Computed values

formula  case  functional  remark  result
one chlorine atom introduced into the amorphous Al$_{60}$Ti$_{40}$ structure  in one cell, at the most stable site, with nearby atoms Ti 2.42, Ti 2.45, Ti 2.45, Ti 2.50 Å away  r2SCAN  a most stable site has a host atom moved to another place, and a lower one may have been missed; a learned potential made the glass  lowest of the three local vibrational mode (LVM) frequencies of Cl in the frozen host 173 cm^-1; frozen-host Cl vibrational frequency ν$_2$ (second of three in ascending order) 227 cm^-1; highest of the three normal-mode frequencies of chlorine in a rigid host 288 cm^-1
one chlorine atom introduced into the amorphous W$_{36}$Si$_{14}$N$_{50}$ structure  in one cell, at the most stable site, with nearby atoms W 2.54, W 2.75, N 2.77, N 2.85, W 3.18 Å away  r2SCAN  a learned potential made the glass  lowest of the three local vibrational mode (LVM) frequencies of Cl in the frozen host 190 cm^-1; frozen-host Cl vibrational frequency ν$_2$ (second of three in ascending order) 225 cm^-1; highest of the three normal-mode frequencies of chlorine in a rigid host 260 cm^-1
Cl absorbed at a subsurface interstitial site of the Mo/Si-terminated tetragonal MoSi$_2$(110) surface  1.9 Cl atoms/nm², most stable site 2.15 to 4.3 Å deep  rev-vdW-DF2  metastable, as a structure with a displaced host atom lies over 1 eV lower  smallest of the three chlorine vibration frequencies in the rigid-lattice approximation 236 cm^-1; wavenumber ν̃ of the second highest of three localised chlorine vibrations in a static lattice 331 cm^-1; highest of the three Cl normal-mode frequencies in a rigid host 493 cm^-1